Calculated properties

PBEsol on HSE06 geometries predicts that tungsten on the aluminum site in 2H-AlN (charge +2, spin 1/2, about Cs symmetry, nucleus: W with 4 N at 1.90 to 1.96 Å, part of the defect and with the most spin) (remark: transition-metal guests' couplings missed their lab check; much of the isotropic part may be the PAW potential's error; the PAW potential made test molecules' isotropic parts too large; the orbital term is left out, and may be large; the isotropic part lacks core polarization) has an A_iso(¹⁸³W) of -86.9 MHz.
TASK gives interstitial H near the interface of orthorhombic Hf0.5Zr0.5O2(100) on amorphous Al2O3 (0.1 Å into the amorphous Al2O3 from interface 1, bonded to 1 O at charge +1, bonded to 2 Al at charge -1) (remark: one site in one model; a metastable level in HSE06; the H stays a proton, with its electrons on the stack's own atoms; its depth differs with its charge; the same calculation in HSE06 missed its lab check) an ε(0/-1) − E_VBM (orthorhombic Hf0.5Zr0.5O2) of 2.01 eV.
r²SCAN ΔSCF on r²SCAN+rVV10 geometries predicts that an O atom (in C4FeO4; bonded to C, and to Hf of the surface; one of 2 alike) of the adsorbed product of the step Fe(CO)5 → Fe(CO)4* + CO on hydroxylated monoclinic HfO2(-111) surface (2.3 terminal OH/nm², 2.3 bridging OH/nm²) (coverage = 0.76/nm2) (remark: its lab check passed, but had no case like this; the product may have lower forms; less sure, as electrons probably drifted into a level that the hole pulls down) has a BE(O 1s) relative to E_vac of the surface prior to adsorption (single-line experimental calibration) of 538.61 eV, an O 1s core-level shift with respect to the substrate line of 3.40 eV and a final-state (screening) contribution to the O 1s binding energy shift from the substrate line of 0.65 eV.
RPBE//rev-vdW-DF2 gives the bond-breaking step that turns adsorbed SiF2I2 into adsorbed SiF2I plus iodine adatom on Si/Ti-terminated Ti5Si3(0001) (remark: not checked against measurements; the program warned about an electronic state; an adsorbate has partly split) a ΔrE for separately adsorbed species of -1.87 eV.
LAK on r²SCAN geometries predicts that a Zn atom (bonded to 3 O and 1 H; to 4 O without the defect; 1.70 Å from the defect) at an O vacancy holding one H (charge -1; as H on metal; the missing O was bonded to 4 Zn; nearest metals Zn at 1.6 Å, Zn at 1.8 Å, Zn at 2.1 Å, Zn at 2.3 Å and Zn at 3.1 Å) in amorphous Ga-Zn mixed oxide with a molar Ga-to-Zn ratio of 1:5 (remark: such values missed their lab check; a learned potential made the glass; it may ionize in a larger cell; metals trap two of the electrons, and in HSE06 such forms are almost never as stable as charge +1) has a ⁶⁷Zn NQCC (C_Q) of 22.8 MHz.
r2SCAN meta-GGA gives wurtzite AlN with Ca on 16.7% of the cation sites and Zr on 16.7% of the cation sites ((0001) film at +2% biaxial strain, one quasi-random Al32Ca8Zr8N48 cell, uniform polarization reversal through the layered hexagonal structure) (remark: the same calculation in r2SCAN+rVV10 missed its lab check; real films switch at far lower fields) an intrinsic coercive field from the maximum slope of the switching path, forward of 21.1 MV/cm and an intrinsic coercive field from the maximum slope of the switching path, backward of 21.2 MV/cm.
r2SCAN meta-GGA predicts that Na on Ca's site next to interstitial F in CaF2 (Fm-3m) (charge 0, Cs symmetry, local vibrational mode: the highest of 3, an asymmetric F-F-F stretch) (remark: the structure may be metastable in r2SCAN; the structure changed as it relaxed) has a kinetic energy distribution (KED) fraction for the F atom in the defect of 0.53, a normalised kinetic energy distribution (KED) weight in the mode for a neighbouring F atom 1.69 Å away from the defect's F of 0.25, a normalised kinetic energy distribution (KED) weight in the mode for a neighbouring F atom 1.76 Å away from the defect's F of 0.14 and a displacement angle θ relative to ⟨100⟩ (defect F) of 2 degrees.
HSE06 hybrid DFT gives tantalum on the hafnium site near the interface of a-HfO2 on a-InGaZn4O7 (0.8 Å into the amorphous HfO2 from interface 1, at a site bonded to 5 O, Fermi level at the VBM of amorphous InGaZn4O7, against bcc Ta and hcp Hf) (remark: one site in one model; includes a wider rearrangement of the stack; a hybrid's energy for a metal is a doubtful reference; not checked against measurements) a defect formation energy in charge state +1 of -1.94 eV.
r2SCAN meta-GGA gives the magnesium–carbon complex (Mg_Si–C_i) in 4H-SiC (P63mc) (quasi-cubic Si site, spin moment 1 μB in charge state -1 and 0 μB in charge state -2) (remark: such barriers missed their lab check, and real ones can be far lower) a height of the crossing point above the initial-state minimum in the configuration coordinate diagram, electron capture at q = -1 of 0.00 eV, a Marcus barrier for electron capture in charge state -1 of 0.00 eV and a non-radiative hole-capture barrier by Marcus theory, starting from charge state -2 of 1.53 eV.
r²SCAN+rVV10 gives the reaction O-SiMe(OMe)2* + O3 → O-Si(OMe)2(OOOMe)* (oxidant's insertion; following O-H* + SiMe(OMe)3 → O-SiMe(OMe)2* + MeOH; the grafted Si is bonded to one O of the surface) on hydroxylated α-cristobalite SiO2(101) with 4.9 single silanols per nm² (in-plane supercell area 1.63 nm²) (remark: other bonds change too) a Si–O distance for the bond formed in the reaction, in the product of 1.65 angstrom and a C–O distance for the bond formed in the reaction, in the product of 1.43 angstrom.
rev-vdW-DF2 gives ZrSi2(s) formation via ZrBr4(g) + 4/3 Si3H8(g) → ZrSi2(s) + 2 SiBr2(g) + 16/3 H2(g) (remark: this method missed its lab check, putting depositions too far uphill) an electronic energy change of the reaction, ΔE of 2.45 eV, a free energy change of the reaction at 200 °C, 1 bar of each gas of -0.45 eV, a free energy change of the reaction at 300 °C, 1 bar of each gas of -0.99 eV and a free energy change of the reaction at 400 °C, 1 bar of each gas of -1.53 eV.
HSE06 hybrid DFT gives W on Si's site near the interface of pseudomorphic Si0.75Ge0.25 on Si(001) (2.0 Å into the Si from interface 1, at a site bonded to 4 Si) (remark: one site in one model) a net spin moment of the cell at charge 0 of 2 Bohr magnetons, a d(W–Si), shortest bond of the W atom, q = 0 of 2.442 angstrom, an intrinsic atomic orbital (IAO) partial charge of W in charge state 0 of 0.42 e and a largest atomic Hirshfeld spin population, on W, charge state 0 of 1.56 Bohr magnetons.
r²SCAN+rVV10 gives a surface Cu atom (bonded to H and 8 Cu; level with the adsorbate-free surface's top heavy atom; one of 4 alike) beside reacted HBr (split into Br (on Cu) and H (on Cu)) on clean (100) surface of copper (coverage = 0.99/nm2) (remark: other products may be lower) a bonded Cu–H distance of 1.86 angstrom, a d_min(Cu–Cu) of 2.45 angstrom and a length of the longest copper–copper bond of 2.53 angstrom.
transition-state theory on PBEsol predicts that the Ir monomer at an A step (square microfacet) on Hf(0001) (remark: the same calculation in r2SCAN+rVV10 missed its lab check on barriers; the prefactor is assumed, and may be tenfold off) has a Γ_hop per path for step descent at 25 °C of 0.0067 s⁻¹, a Γ_hop per path for step descent at 100 °C of 5.8 s⁻¹, a Γ_hop per path for step descent at 250 °C of 13000 s⁻¹ and a Γ_hop per path for step descent at 400 °C of 930000 s⁻¹.
rev-vdW-DF2 predicts that cyclo[CH2CH2CH2CH2CH2] on Sc/Si-terminated (010)-oriented ScSi (axes chosen so that c < a < b) (remark: this method missed its lab check on binding energies) has a harmonic-oscillator adsorption free energy at 10 Pa, 200 °C of 0.69 eV, a harmonic-oscillator adsorption free energy at 10 Pa, 300 °C of 0.94 eV and a harmonic-oscillator adsorption free energy at 10 Pa, 400 °C of 1.19 eV.
PBEsol on HSE06 geometries predicts that C on O's site next to Mg on Zr's site in monoclinic ZrO2 (P21/c) (charge +1, spin 1/2, on the O site with 3 Zr at a mean 2.09 Å, about C1 symmetry, nucleus: C with 2 O at 1.36 to 1.40 Å, 1 Mg at 2.10 Å and 1 Zr at 2.36 Å, part of the defect and with the most spin) (remark: this charge is never the stable one) has a carbon-13 contact hyperfine coupling of 53.5 MHz, a ¹³C anisotropic hyperfine parameter b (A∥ = a + 2b) of 54.6 MHz and a Voronoi spin population of the atom of 0.486 electrons.